Relaxed structures from a DFT study of a Si dangling bond (backed by two Si and one Ge) near the interface of SiO2 on Si0.75Ge0.25(110) strained to Si

They can include metastable forms and reference structures, such as a clean host or a free molecule. Learned potentials proposed many of the starting structures, and made any amorphous part.

A reaction's end (Ge24H6O73Si128, charge +1, net moment 1 μB), relaxed in r2SCAN:
231
Lattice="10.8886 0 0 0 11.5491 0 -0.1192 0.8476 31.2664" pbc="T T T"
Si 1.511 4.086 0.53
Si 1.512 0.337 0.589
Si 7.98 2.072 0.623
Si 8.141 5.759 0.622
Si 1.473 7.903 0.613
Si 2.854 6.028 0.671
Si 2.724 9.89 0.684
Si 2.925 2.216 0.751
Si 6.691 3.987 0.83
Si 8.138 9.964 0.783
Si 6.619 0.187 0.859
Si 6.528 8.298 0.87
H 7.107 6.836 1.146
Si 0.039 0.295 2.496
Si 9.514 2.181 2.461
Si 0.062 4.08 2.463
Si 9.576 5.997 2.494
Ge 0.052 7.954 2.55
Si 9.565 9.918 2.623
Si 4.007 6.05 2.702
Si 3.912 9.968 2.717
Si 5.341 0.258 2.791
Si 4.036 2.192 2.783
Ge 5.402 4.132 2.789
Ge 5.287 8.055 2.838
Si 8.165 2.186 4.46
Si 1.298 4.146 4.508
Si 8.195 6.039 4.473
Si 1.224 0.283 4.559
Si 6.783 0.289 4.619
Si 6.862 4.122 4.648
Si 2.672 6.04 4.613
Si 1.301 7.938 4.614
Si 6.823 7.955 4.644
Ge 8.188 9.908 4.593
Ge 2.626 2.192 4.659
Ge 2.613 9.916 4.674
Si 10.838 0.255 6.519
Ge 9.454 2.176 6.487
Ge 10.861 4.152 6.497
Si 4.085 6.04 6.51
Si 9.487 6.09 6.459
Si 10.858 7.977 6.548
Si 5.462 0.254 6.567
Ge 4.084 2.203 6.602
Si 5.473 4.142 6.551
Si 5.438 7.969 6.561
Si 4.084 9.897 6.571
Si 9.511 9.89 6.578
Ge 8.121 6.061 8.423
Ge 1.342 0.268 8.474
Si 6.791 0.263 8.497
Si 2.698 2.221 8.535
Si 8.118 2.192 8.476
Si 1.332 4.109 8.482
Si 6.77 4.104 8.496
Ge 2.717 6.05 8.477
Si 1.335 7.994 8.476
Si 6.748 8.005 8.521
Si 2.735 9.873 8.505
Si 8.146 9.896 8.498
Si 9.488 2.188 10.397
Si -0.013 4.086 10.412
Si 4.073 6.086 10.436
Ge 9.542 6.062 10.4
Si 0.017 8.018 10.433
Si 9.514 9.898 10.415
Si -0.036 11.819 10.442
Ge 5.402 11.815 10.45
Si 4.009 2.202 10.469
Ge 5.412 4.126 10.462
Si 5.426 7.987 10.476
Si 4.032 9.863 10.474
Si 8.133 2.192 12.327
Si 2.677 2.188 12.4
Si 1.318 4.102 12.355
Si 6.782 4.094 12.415
Ge 2.675 6.065 12.36
Ge 8.132 6.053 12.386
Si 1.307 8.019 12.411
Si 6.743 7.993 12.434
Si 2.705 9.9 12.423
Ge 8.161 9.899 12.388
Si 1.342 11.806 12.365
Si 6.776 11.835 12.405
Si 4.056 2.172 14.309
Ge 9.519 2.218 14.261
Si 5.425 4.073 14.336
Si 0.007 4.152 14.301
Ge 4.101 6.067 14.337
Si 9.529 6.064 14.31
Si 5.418 11.826 14.327
Si -0.029 7.981 14.358
Si 5.426 8.034 14.396
Si 4.031 9.92 14.393
Si 9.486 9.866 14.377
Ge 0.015 11.782 14.355
Si 1.457 4.1 16.159
Ge 8.079 6.055 16.201
Si 2.777 2.168 16.268
Ge 8.2 2.195 16.282
Si 6.739 4.093 16.274
Si 2.728 6.036 16.271
Si 8.08 9.91 16.264
Si 1.352 11.849 16.344
Si 6.755 11.828 16.26
Ge 1.307 7.973 16.368
Si 6.694 8.02 16.391
Si 2.711 9.923 16.382
Si 0.189 4.197 18.079
Si 9.52 5.944 18.058
Si 4.111 2.18 18.222
Si 9.666 2.329 18.193
Si 5.44 4.11 18.247
Si 4.034 5.993 18.212
Si 9.412 9.97 18.175
Si 5.452 11.798 18.22
Si 10.669 7.977 18.258
Si -0.035 11.813 18.274
Si 5.292 7.946 18.371
Si 4.004 9.973 18.386
H 3.183 2.168 19.393
O 8.629 2.76 19.403
O 8.593 5.514 19.358
O 1.047 4.341 19.496
O 6.439 11.739 19.539
O 6.383 4.11 19.608
O 3.097 6.001 19.567
O 8.52 10.096 19.561
O 0.856 11.585 19.641
O 6.106 7.679 19.803
O 3.125 10.266 19.763
Si 7.963 4.138 19.946
Si 1.911 5.345 20.438
Si 0.278 7.928 20.541
Si 7.429 10.864 20.466
Si 1.777 10.648 20.593
O 1.007 6.55 21.024
O 1.076 9.257 21.024
H 9.84 7.964 21.186
Si 6.107 8.201 21.328
O 6.649 9.726 21.316
O 8.276 4.155 21.506
O 8.103 11.894 21.512
O 2.515 4.518 21.676
O 4.62 8.236 21.99
O 1.988 11.466 21.961
O 6.975 7.227 22.314
O 3.137 2.109 22.593
O 4.976 4.008 22.582
Si 3.382 3.701 22.738
Si 7.723 0.852 22.999
O 6.635 2.037 22.99
Si 8.744 4.623 22.957
O 9.19 6.187 23.041
Si 2.117 0.991 23.159
O 9.996 3.745 23.452
Si 8.091 7.292 23.503
O 0.742 1.709 23.629
Si 6.11 3.431 23.6
Si 4.434 8.354 23.594
O 8.405 8.885 23.683
O 9.061 1.295 23.763
O 7.395 4.388 23.845
O 7.033 11.197 23.797
O 3.175 9.274 23.975
Si 10.241 2.308 24.162
O 4.128 6.874 24.203
O 5.795 8.966 24.244
O 2.956 4.064 24.271
Si 7.211 9.739 24.416
O 2.705 11.788 24.476
H 0.377 9.24 24.688
O 0.781 10.091 24.868
O 5.366 3.273 25.044
Si 2.384 10.277 24.971
O 7.812 6.868 25.069
Si 3.923 3.81 25.554
Si 3.623 6.7 25.734
O 10.154 2.546 25.776
O 2.017 6.951 25.844
O 7.549 9.941 25.988
O 10.293 7.167 26.119
O 9.08 4.891 26.332
O 4.031 5.244 26.31
Si 8.817 6.485 26.28
O 3.292 2.705 26.534
O 2.877 10.032 26.506
H 6.581 12.266 26.495
O 4.381 7.849 26.573
Si 9.484 3.447 26.935
Si 0.814 7.049 26.913
Si 6.731 10.906 27.013
Si 4.055 9.258 27.292
O 5.301 10.252 27.304
O 8.147 2.808 27.611
O 8.16 7.026 27.66
O 1.399 1.331 27.786
O 0.875 5.789 27.904
O 1.023 8.33 27.865
Si 2.667 2.311 27.951
O 10.487 3.595 28.204
O 7.487 10.938 28.448
O 9.885 12.058 28.526
O 2.184 3.655 28.73
O 9.69 9.451 28.683
Si 0.794 4.48 28.819
O 3.805 8.814 28.846
O 3.746 1.519 28.872
Si 0.556 12.148 28.945
Si 7.5 3.332 28.995
O 7.463 4.941 29.021
Si 7.428 6.539 28.997
Si 0.366 9.204 29.03
O 5.968 2.847 29.08
O 5.907 7.087 29.059
O 1.122 10.637 29.126
Si 8.95 10.843 29.058
Si 4.753 7.934 29.816
Si 4.827 2.09 29.92
O 8.353 2.834 30.3
O 8.265 7.053 30.33
O 0.661 1.356 30.378
O 0.53 4.871 30.374
O 0.475 8.525 30.497
O 3.835 6.934 30.692
O 8.895 10.917 30.676
O 5.52 0.907 30.786
O 5.553 8.975 30.783
O 4.064 3.104 30.931
H 3.6 10.737 30.853

A reaction's end (Ge24H6O73Si128, charge +1, net moment 1 μB), relaxed in r2SCAN:
231
Lattice="10.8886 0 0 0 11.5491 0 -0.1192 0.8476 31.2664" pbc="T T T"
Si 1.517 4.116 0.528
Si 1.516 0.337 0.587
Si 8.138 2.481 0.628
Si 8 6.156 0.608
Si 1.461 7.902 0.621
Si 2.874 6.047 0.665
Si 2.72 9.88 0.687
Si 2.91 2.227 0.755
Si 6.691 4.259 0.835
Si 6.702 8.069 0.83
Si 8.131 9.924 0.787
Si 6.449 11.506 0.899
H 7.061 1.419 1.122
Si 0.049 0.302 2.49
Si 9.583 2.228 2.496
Si 0.063 4.163 2.461
Si 9.502 6.042 2.464
Ge 0.038 7.959 2.562
Si 9.564 9.938 2.623
Si 4.016 6.045 2.709
Si 3.921 9.851 2.713
Si 5.247 0.2 2.843
Si 4.026 2.186 2.778
Ge 5.401 4.119 2.793
Ge 5.392 7.988 2.79
Si 8.156 2.201 4.449
Si 1.246 0.277 4.549
Si 1.297 4.176 4.507
Si 8.205 6.052 4.489
Si 6.787 0.283 4.602
Si 2.679 6.057 4.618
Si 1.284 7.935 4.625
Ge 8.189 9.902 4.594
Ge 2.618 2.21 4.656
Si 6.862 4.139 4.651
Si 6.823 7.949 4.667
Ge 2.62 9.888 4.671
Si 10.849 0.249 6.509
Ge 9.46 2.171 6.476
Ge -0.026 4.153 6.499
Si 4.087 6.049 6.516
Si 9.485 6.085 6.473
Si 5.462 0.261 6.556
Ge 4.082 2.212 6.597
Si 5.473 4.148 6.554
Si 5.44 7.976 6.574
Si 10.851 7.973 6.56
Si 4.086 9.901 6.572
Si 9.512 9.892 6.579
Ge 8.12 6.061 8.433
Ge 1.343 0.27 8.473
Si 6.79 0.267 8.491
Si 2.701 2.222 8.535
Si 8.122 2.192 8.468
Si 1.333 4.108 8.483
Si 6.772 4.104 8.497
Ge 2.716 6.051 8.48
Si 1.336 7.996 8.481
Si 6.751 8.009 8.529
Si 2.736 9.877 8.506
Si 8.146 9.901 8.498
Si 9.489 2.189 10.394
Si -0.012 4.088 10.413
Si 4.075 6.086 10.437
Ge 9.544 6.063 10.406
Si 0.017 8.02 10.437
Si 9.514 9.902 10.416
Si -0.035 11.822 10.442
Ge 5.404 11.816 10.447
Si 4.011 2.203 10.47
Ge 5.414 4.125 10.463
Si 5.427 7.989 10.48
Si 4.033 9.865 10.474
Si 8.133 2.193 12.324
Si 2.678 2.188 12.4
Si 1.319 4.103 12.356
Si 6.783 4.095 12.417
Ge 2.677 6.065 12.361
Ge 8.134 6.054 12.391
Si 1.308 8.02 12.413
Si 6.744 7.994 12.437
Si 2.706 9.902 12.423
Ge 8.162 9.9 12.389
Si 1.343 11.807 12.364
Si 6.777 11.835 12.403
Si 4.057 2.172 14.31
Ge 9.52 2.218 14.257
Si 5.426 4.073 14.338
Si 0.008 4.152 14.302
Ge 4.101 6.067 14.339
Si 9.53 6.064 14.315
Si 5.419 11.826 14.326
Si -0.028 7.981 14.361
Si 5.426 8.034 14.397
Si 4.032 9.921 14.394
Si 9.487 9.867 14.378
Ge 0.015 11.783 14.354
Si 1.457 4.099 16.16
Ge 8.079 6.055 16.206
Si 2.778 2.168 16.268
Ge 8.201 2.194 16.277
Si 6.74 4.092 16.277
Si 2.728 6.035 16.272
Si 8.08 9.91 16.265
Si 1.353 11.849 16.344
Si 6.756 11.828 16.259
Ge 1.308 7.973 16.37
Si 6.694 8.02 16.391
Si 2.711 9.924 16.383
Si 0.189 4.195 18.079
Si 9.519 5.942 18.064
Si 4.111 2.18 18.223
Si 9.667 2.326 18.188
Si 4.034 5.992 18.213
Si 9.413 9.969 18.176
Si 5.453 11.799 18.218
Si 5.441 4.109 18.25
Si 10.668 7.975 18.26
Si -0.034 11.812 18.274
Si 5.29 7.947 18.368
Si 4.004 9.975 18.387
H 3.183 2.165 19.393
O 8.622 2.753 19.392
O 8.596 5.508 19.366
O 1.046 4.34 19.497
O 6.441 11.74 19.537
O 6.383 4.109 19.612
O 3.098 5.999 19.567
O 8.524 10.099 19.564
O 0.856 11.585 19.642
O 6.107 7.68 19.797
O 3.128 10.27 19.766
Si 7.964 4.13 19.946
Si 1.911 5.343 20.438
Si 0.28 7.928 20.543
Si 7.429 10.866 20.466
Si 1.778 10.649 20.595
O 1.008 6.549 21.025
O 1.08 9.256 21.023
H 9.843 7.965 21.19
Si 6.111 8.2 21.323
O 6.647 9.727 21.312
O 8.286 4.13 21.505
O 8.099 11.897 21.514
O 2.513 4.515 21.677
O 4.628 8.226 21.993
O 1.984 11.466 21.965
O 6.988 7.224 22.298
O 3.127 2.109 22.603
O 4.972 4.001 22.583
Si 3.377 3.7 22.741
Si 7.718 0.846 23.003
O 6.627 2.029 23.004
Si 8.747 4.611 22.954
O 9.197 6.176 23.023
Si 2.111 0.986 23.168
O 9.993 3.737 23.468
Si 8.103 7.285 23.486
O 0.735 1.7 23.646
Si 6.106 3.429 23.603
Si 4.446 8.346 23.598
O 8.419 8.878 23.672
O 9.054 1.288 23.772
O 7.393 4.385 23.838
O 7.032 11.183 23.792
O 3.195 9.275 23.98
Si 10.234 2.299 24.177
O 4.134 6.87 24.213
O 5.814 8.946 24.244
O 2.953 4.071 24.273
Si 7.226 9.727 24.412
O 2.703 11.783 24.482
H 0.39 9.22 24.675
O 0.787 10.074 24.852
O 5.364 3.281 25.049
O 7.82 6.855 25.048
Si 2.388 10.269 24.972
Si 3.919 3.816 25.556
Si 3.627 6.706 25.745
O 10.142 2.533 25.792
O 2.023 6.966 25.851
O 7.57 9.937 25.982
O 10.298 7.151 26.099
O 9.072 4.881 26.334
O 4.024 5.245 26.32
Si 8.819 6.478 26.265
H 6.617 0.723 26.465
O 3.285 2.705 26.53
O 2.868 10.023 26.51
O 4.389 7.851 26.585
Si 9.479 3.443 26.947
Si 0.81 7.049 26.911
Si 6.744 10.914 26.991
Si 4.065 9.27 27.29
O 5.301 10.278 27.251
O 8.145 2.808 27.64
O 8.159 7.035 27.631
O 1.391 1.328 27.781
Si 2.655 2.311 27.944
O 0.877 5.783 27.894
O 0.995 8.325 27.873
O 10.48 3.597 28.218
O 7.476 10.949 28.438
O 9.878 12.068 28.526
O 2.179 3.652 28.729
O 9.67 9.463 28.704
Si 0.793 4.484 28.82
O 3.734 1.523 28.87
O 3.833 8.855 28.85
Si 0.55 12.145 28.943
Si 7.47 3.368 28.992
O 7.429 4.967 28.998
Si 7.459 6.574 28.995
Si 0.346 9.203 29.04
O 5.949 2.862 29.076
O 5.949 7.153 29.088
O 1.11 10.633 29.125
Si 8.935 10.86 29.062
Si 4.781 7.991 29.841
Si 4.807 2.11 29.911
O 8.295 2.883 30.343
O 8.36 7.04 30.279
O 0.665 1.353 30.377
O 0.534 4.876 30.375
O 0.461 8.527 30.506
O 3.845 6.964 30.682
O 8.87 10.971 30.678
O 5.527 0.921 30.758
O 5.526 9.036 30.836
H 3.585 10.741 30.847
O 4.061 3.105 30.943

A reaction's end (Ge24H6O73Si128, charge +1, net moment 1 μB), relaxed in r2SCAN:
231
Lattice="10.8886 0 0 0 11.5491 0 -0.1192 0.8476 31.2664" pbc="T T T"
Si 1.498 4.088 0.532
Si 1.512 0.334 0.586
Si 7.961 2.128 0.592
Si 2.84 6.034 0.621
Si 7.97 6.099 0.608
Si 1.45 7.918 0.614
Si 2.924 2.22 0.733
Si 2.735 9.888 0.666
Si 6.629 0.209 0.839
Si 6.747 4.115 0.779
Si 6.707 8.049 0.806
Si 8.086 9.942 0.778
Si 9.51 2.193 2.438
Si 0.018 4.12 2.442
Si 9.496 6.023 2.449
Si 0.031 0.302 2.488
Ge 0.017 7.956 2.553
Si 9.546 9.931 2.601
Si 3.843 6.316 2.707
Si 3.969 9.918 2.676
Si 5.364 0.222 2.781
Si 3.998 2.102 2.784
Ge 5.657 3.763 2.793
Ge 5.43 8.058 2.785
H 4.75 5.117 3.11
Si 1.237 0.281 4.54
Si 8.211 2.149 4.474
Si 1.276 4.169 4.48
Si 8.211 6.045 4.48
Si 6.791 0.275 4.625
Si 1.255 7.989 4.624
Ge 2.647 9.915 4.637
Ge 8.201 9.896 4.594
Ge 2.61 2.213 4.67
Si 6.936 4.094 4.736
Si 2.604 6.092 4.659
Si 6.828 7.943 4.681
Si -0.022 0.236 6.519
Ge 9.491 2.16 6.503
Ge -0.017 4.155 6.497
Si 4.085 6.054 6.51
Si 9.492 6.09 6.469
Si 5.464 0.254 6.567
Ge 4.08 2.201 6.606
Si 5.461 4.141 6.567
Si 5.437 7.979 6.577
Si 10.841 7.992 6.571
Si 4.081 9.902 6.566
Si 9.5 9.9 6.591
Ge 8.123 6.064 8.43
Ge 1.351 0.263 8.484
Si 6.786 0.271 8.502
Si 2.701 2.22 8.543
Si 8.123 2.193 8.474
Si 1.337 4.109 8.484
Si 6.772 4.107 8.504
Ge 2.719 6.05 8.482
Si 1.338 7.997 8.484
Si 6.75 8.009 8.532
Si 2.742 9.872 8.508
Si 8.14 9.905 8.509
Si 9.489 2.19 10.399
Si -0.011 4.088 10.414
Si 4.078 6.087 10.44
Ge 9.544 6.064 10.407
Si 0.018 8.02 10.439
Si 9.514 9.901 10.421
Si -0.035 11.821 10.446
Si 4.011 2.204 10.477
Ge 5.416 4.126 10.471
Si 5.431 7.988 10.486
Si 4.038 9.863 10.477
Ge 5.403 11.818 10.456
Si 8.135 2.193 12.33
Si 2.678 2.19 12.405
Si 1.319 4.104 12.358
Si 6.785 4.095 12.423
Ge 2.677 6.066 12.363
Ge 8.136 6.054 12.394
Si 1.309 8.021 12.416
Si 6.747 7.993 12.442
Si 2.708 9.902 12.424
Ge 8.163 9.9 12.394
Si 1.344 11.807 12.368
Si 6.778 11.836 12.409
Si 4.058 2.173 14.313
Ge 9.522 2.218 14.263
Si 5.427 4.074 14.341
Si 0.009 4.153 14.304
Ge 4.103 6.067 14.341
Si 9.532 6.065 14.316
Si 5.42 11.827 14.33
Si -0.026 7.982 14.364
Si 5.427 8.035 14.4
Si 4.033 9.921 14.395
Si 9.488 9.867 14.382
Ge 0.017 11.783 14.358
Si 1.458 4.1 16.162
Ge 8.081 6.055 16.206
Si 2.778 2.169 16.271
Ge 8.203 2.195 16.282
Si 6.742 4.093 16.279
Si 2.728 6.036 16.273
Si 8.082 9.911 16.267
Si 1.353 11.849 16.347
Si 6.758 11.829 16.261
Ge 1.309 7.974 16.373
Si 6.696 8.02 16.393
Si 2.712 9.924 16.383
Si 0.191 4.196 18.082
Si 9.521 5.943 18.064
Si 4.112 2.181 18.225
Si 9.668 2.327 18.194
Si 5.44 4.11 18.25
Si 4.035 5.993 18.214
Si 9.413 9.969 18.179
Si 5.454 11.8 18.22
Si 10.67 7.976 18.262
Si -0.033 11.812 18.277
Si 5.293 7.946 18.369
Si 4.008 9.974 18.384
H 3.184 2.167 19.396
O 8.624 2.757 19.397
O 8.594 5.511 19.362
O 1.05 4.34 19.498
O 6.443 11.742 19.537
O 6.382 4.11 19.611
O 3.098 6.001 19.567
O 8.522 10.097 19.565
O 0.86 11.583 19.641
O 6.108 7.681 19.799
O 3.13 10.266 19.76
Si 7.963 4.135 19.947
Si 1.915 5.343 20.441
Si 0.283 7.927 20.546
Si 7.429 10.866 20.468
Si 1.783 10.647 20.593
O 1.009 6.548 21.026
O 1.084 9.256 21.022
H 9.845 7.966 21.191
Si 6.108 8.202 21.325
O 6.644 9.729 21.312
O 8.279 4.143 21.506
O 8.102 11.896 21.513
O 2.521 4.516 21.677
O 4.623 8.228 21.991
O 1.997 11.466 21.959
O 6.985 7.227 22.3
O 3.142 2.108 22.595
O 4.98 4.007 22.584
Si 3.386 3.7 22.741
Si 7.724 0.85 23.003
O 6.634 2.034 22.998
Si 8.749 4.618 22.955
O 9.197 6.183 23.025
Si 2.122 0.989 23.159
O 10.001 3.741 23.45
Si 8.101 7.291 23.488
O 0.744 1.705 23.623
Si 6.113 3.431 23.605
Si 4.44 8.349 23.596
O 8.413 8.884 23.672
O 9.063 1.294 23.764
O 7.4 4.386 23.844
O 7.037 11.191 23.795
O 3.186 9.274 23.975
Si 10.246 2.305 24.161
O 4.132 6.871 24.208
O 5.806 8.956 24.24
O 2.958 4.064 24.273
Si 7.22 9.733 24.414
O 2.707 11.785 24.476
H 0.371 9.234 24.734
O 0.784 10.092 24.849
O 5.369 3.277 25.048
Si 2.386 10.273 24.969
O 7.819 6.863 25.05
Si 3.923 3.81 25.557
Si 3.627 6.702 25.741
O 10.164 2.543 25.774
O 2.022 6.961 25.849
O 7.56 9.936 25.985
O 10.299 7.171 26.101
O 9.094 4.891 26.314
O 4.027 5.243 26.315
Si 8.823 6.484 26.263
H 6.606 0.719 26.476
O 3.291 2.699 26.531
O 2.868 10.023 26.505
O 4.389 7.85 26.577
Si 9.486 3.447 26.926
Si 0.811 7.052 26.91
Si 6.739 10.91 27.003
Si 4.061 9.265 27.288
O 5.298 10.268 27.269
O 8.142 2.812 27.589
O 8.161 7.027 27.633
O 1.386 1.331 27.779
Si 2.657 2.307 27.945
O 0.87 5.789 27.896
O 1.008 8.329 27.871
O 10.48 3.597 28.203
O 7.475 10.943 28.446
O 9.872 12.065 28.534
O 2.178 3.654 28.719
O 9.674 9.461 28.685
Si 0.791 4.48 28.81
O 3.817 8.837 28.844
O 3.726 1.515 28.876
Si 0.545 12.149 28.941
Si 7.48 3.343 28.964
O 7.397 4.945 28.965
Si 7.444 6.547 28.983
Si 0.348 9.208 29.03
O 5.958 2.826 29.055
O 5.936 7.137 29.077
O 1.11 10.638 29.123
Si 8.935 10.851 29.07
Si 4.768 7.97 29.828
Si 4.817 2.091 29.911
O 8.339 2.87 30.275
O 8.332 6.998 30.283
O 0.665 1.357 30.376
O 0.542 4.871 30.368
O 0.457 8.534 30.5
O 3.826 6.936 30.662
O 8.879 10.929 30.685
O 5.499 0.92 30.793
O 5.498 9.002 30.841
H 3.576 10.738 30.807
O 4.06 3.122 30.918

A reaction's end (Ge24H6O73Si128, charge +1, net moment 1 μB), relaxed in r2SCAN:
231
Lattice="10.8886 0 0 0 11.5491 0 -0.1192 0.8476 31.2664" pbc="T T T"
Si 1.509 4.101 0.532
Si 1.495 0.328 0.603
Si 7.936 2.162 0.62
Si 7.97 6.082 0.621
Si 1.465 7.905 0.64
Si 2.866 6.04 0.667
Si 2.729 9.885 0.69
Si 6.632 0.219 0.842
Si 2.904 2.207 0.759
Si 6.686 4.139 0.824
Si 6.713 8.042 0.831
Si 8.078 9.94 0.793
Si 9.497 2.207 2.443
Si 0.023 4.122 2.444
Si 0.01 0.304 2.494
Si 9.497 6.03 2.455
Ge 0.02 7.953 2.561
Si 9.541 9.93 2.61
Si 4.03 6.054 2.703
Si 3.987 9.911 2.682
Si 5.349 0.249 2.775
Si 4.045 2.188 2.779
Ge 5.408 4.123 2.799
Ge 5.399 7.996 2.786
Si 1.238 0.276 4.531
Si 8.164 2.193 4.451
Si 1.284 4.166 4.478
Si 8.204 6.044 4.483
Si 6.783 0.294 4.609
Ge 2.617 2.198 4.639
Si 2.672 6.047 4.594
Si 1.298 7.949 4.601
Ge 2.649 9.9 4.629
Ge 8.189 9.903 4.592
Si 6.856 4.135 4.652
Si 6.823 7.952 4.665
Si 10.855 0.241 6.501
Ge 9.464 2.176 6.469
Ge -0.017 4.147 6.485
Si 5.471 4.143 6.549
Si 4.078 6.048 6.5
Si 9.495 6.093 6.458
Si -0.022 7.977 6.544
Si 5.46 0.256 6.554
Ge 4.074 2.213 6.585
Si 5.437 7.97 6.567
Si 4.079 9.904 6.559
Si 9.509 9.894 6.574
Ge 8.129 6.058 8.418
Ge 1.339 0.274 8.468
Si 6.788 0.271 8.486
Si 2.704 2.218 8.529
Si 8.13 2.187 8.462
Si 1.331 4.113 8.476
Si 6.773 4.107 8.488
Ge 2.719 6.048 8.47
Si 1.333 8.001 8.477
Si 6.747 8.011 8.523
Si 2.738 9.873 8.499
Si 8.149 9.896 8.495
Si 9.486 2.192 10.392
Si -0.01 4.083 10.409
Si 4.073 6.09 10.43
Ge 9.539 6.067 10.401
Si 0.019 8.016 10.435
Si 9.509 9.905 10.417
Si -0.032 11.817 10.44
Ge 5.409 11.812 10.446
Si 4.009 2.207 10.467
Ge 5.42 4.121 10.458
Si 5.432 7.984 10.479
Si 4.03 9.869 10.471
Si 8.135 2.191 12.324
Si 2.682 2.186 12.4
Si 1.317 4.106 12.354
Si 6.779 4.099 12.418
Ge 2.681 6.062 12.357
Ge 8.136 6.052 12.388
Si 1.306 8.023 12.413
Si 6.742 7.997 12.439
Si 2.709 9.898 12.425
Ge 8.163 9.898 12.392
Si 1.341 11.81 12.364
Si 6.772 11.84 12.406
Si 4.054 2.175 14.313
Ge 9.516 2.222 14.26
Si 5.426 4.071 14.34
Si 0.009 4.151 14.302
Ge 4.098 6.07 14.34
Si 9.527 6.067 14.316
Si 5.419 11.825 14.331
Si -0.026 7.979 14.362
Si 5.428 8.032 14.401
Si 4.03 9.922 14.398
Si 9.484 9.87 14.383
Ge 0.017 11.782 14.357
Si 1.453 4.102 16.162
Ge 8.079 6.054 16.207
Si 2.777 2.169 16.273
Ge 8.202 2.194 16.281
Si 6.737 4.094 16.279
Si 2.727 6.036 16.273
Si 8.08 9.909 16.27
Si 6.755 11.83 16.262
Si 1.351 11.851 16.346
Ge 1.303 7.976 16.376
Si 6.692 8.021 16.397
Si 2.711 9.924 16.386
Si 0.189 4.197 18.085
Si 9.517 5.944 18.068
Si 4.109 2.18 18.227
Si 9.665 2.329 18.195
Si 4.03 5.994 18.216
Si 9.41 9.97 18.184
Si 5.454 11.799 18.223
Si 5.438 4.11 18.253
Si 10.666 7.975 18.266
Si -0.035 11.812 18.277
Si 5.29 7.947 18.377
Si 4.004 9.976 18.392
H 3.18 2.163 19.396
O 8.617 2.756 19.393
O 8.592 5.509 19.365
O 1.048 4.341 19.498
O 6.445 11.744 19.535
O 6.38 4.112 19.611
O 3.091 6.004 19.564
O 8.522 10.102 19.569
O 0.859 11.584 19.638
O 6.105 7.679 19.802
O 3.128 10.273 19.765
Si 7.96 4.133 19.954
Si 1.912 5.344 20.445
Si 7.427 10.868 20.475
Si 0.279 7.929 20.552
Si 1.779 10.652 20.599
O 1.004 6.548 21.025
O 1.082 9.257 21.018
H 9.839 7.969 21.191
Si 6.109 8.198 21.333
O 6.639 9.728 21.308
O 8.28 4.135 21.509
O 8.095 11.901 21.518
O 2.521 4.518 21.675
O 4.626 8.222 21.997
O 1.985 11.473 21.96
O 6.993 7.223 22.297
O 3.128 2.111 22.595
O 4.975 4.002 22.585
Si 3.381 3.701 22.746
Si 7.718 0.848 23.013
O 6.628 2.031 23.009
Si 8.745 4.614 22.961
O 9.198 6.177 23.02
Si 2.112 0.992 23.168
O 9.994 3.735 23.457
Si 8.108 7.288 23.49
O 0.736 1.706 23.637
Si 6.104 3.43 23.613
Si 4.447 8.346 23.606
O 8.421 8.882 23.662
O 9.058 1.288 23.772
O 7.392 4.387 23.844
O 7.032 11.182 23.793
O 3.2 9.283 23.979
Si 10.237 2.302 24.178
O 4.132 6.87 24.217
O 5.821 8.942 24.24
O 2.951 4.07 24.274
Si 7.231 9.726 24.416
O 2.704 11.785 24.475
H 0.358 9.237 24.833
O 0.786 10.096 24.827
Si 2.386 10.273 24.972
O 5.357 3.281 25.053
O 7.829 6.862 25.051
Si 3.91 3.812 25.565
O 10.147 2.543 25.786
Si 3.624 6.707 25.751
O 2.02 6.969 25.849
O 7.585 9.93 25.98
O 10.301 7.172 26.112
O 9.089 4.895 26.331
O 4.016 5.244 26.322
Si 8.823 6.489 26.277
H 6.676 0.723 26.492
O 3.269 2.696 26.524
O 2.858 10.02 26.508
O 4.386 7.855 26.584
Si 9.475 3.449 26.946
Si 0.816 7.043 26.921
Si 6.764 10.904 27
O 5.3 10.294 27.203
Si 4.07 9.281 27.283
O 8.134 2.811 27.61
O 8.154 7.05 27.635
O 1.378 1.316 27.787
Si 2.653 2.289 27.945
O 0.882 5.765 27.882
O 1.016 8.312 27.89
O 10.478 3.59 28.215
O 7.475 10.892 28.455
O 9.867 12.041 28.542
O 2.178 3.634 28.725
O 9.683 9.437 28.711
O 3.739 1.491 28.849
Si 0.796 4.47 28.817
O 3.848 8.888 28.845
O 7.388 4.962 28.93
Si 7.461 3.362 28.976
Si 7.436 6.561 28.986
Si 0.54 12.134 28.952
O 5.939 2.846 29.07
O 5.93 7.158 29.079
Si 0.359 9.191 29.053
O 1.113 10.626 29.134
Si 8.935 10.825 29.087
Si 4.768 7.995 29.839
Si 4.809 2.07 29.908
O 8.314 2.915 30.298
O 8.325 6.994 30.289
O 0.659 1.343 30.386
O 0.549 4.877 30.368
O 0.479 8.518 30.52
O 3.792 6.981 30.65
O 8.873 10.921 30.699
O 5.521 0.908 30.781
H 3.564 10.754 30.826
O 4.014 3.06 30.917
O 5.509 9.008 30.861
H 5.586 5.032 30.981
